Calculated properties

crystal; space group; method; result
CrTiAs; P-62m; DFT (PBEsol); "ω_log 22.6 meV; λ⟨ω²⟩ 190 meV²"
Ru7B3; P63mc; DFT (PBEsol); "ω_log 19.3 meV; λ_L (clean limit) 102 nm; clean-limit coherence length 8 nm; superconducting gap variation over the Fermi surface 11 %; λ⟨ω²⟩ 649 meV²"
BeMn3Nb2; R-3m; DFT (PBEsol); "ω_log 22.4 meV; λ_L (clean limit) 71 nm; clean-limit coherence length 49 nm; superconducting gap variation over the Fermi surface 47 %; λ⟨ω²⟩ 399 meV²"
NbZr5C5; C2/m; DFT (PBEsol); "ω_log 35.4 meV; λ_L (clean limit) 68 nm; clean-limit coherence length 2390 nm; λ⟨ω²⟩ 789 meV²"